We ran CCSD(T)//ωB97X-D3(BJ) on the gas-phase dissociative electron attachment e⁻ + AlMe3(NHMe2) → AlMe2(NHMe2) + CH3⁻ (remark: not checked against measurements) and found that its thermochemical threshold energy at 0 K is 3.62 eV.
When dissociative electron capture by gaseous SiHClI to give SiHI + Cl⁻ is calculated with CCSD(T)//ωB97X-D3(BJ) (remark: not checked against measurements), the thermochemical threshold energy at 0 K is -0.28 eV.
When the gas-phase dissociative ionization e⁻ + TiCp(NH2) → TiCp⁺ + NH2 + 2 e⁻ is calculated with B2GP-PLYP-D3(BJ)//ωB97X-D3(BJ) (remark: not checked against measurements), the thermochemical threshold energy at 0 K is 9.77 eV.
When the gas-phase dissociative ionization e⁻ + SnF4(NH3) → SnF4 + NH3⁺ + 2 e⁻ is calculated with r2SCAN-D4//ωB97X-D3(BJ) (remark: not checked against measurements), the thermochemical threshold energy at 0 K is 11.16 eV.